Al4GaB3N8 (P3m1, no. 156) / r2SCAN+D3(BJ) / effective mass of electrons 0.88 mₑ
SnZr2 (P4/nmm, no. 129), lattice fixed to that of Zr2Ge / WC / DOS within ~0.2 eV of E_F 0.619 states/eV per atom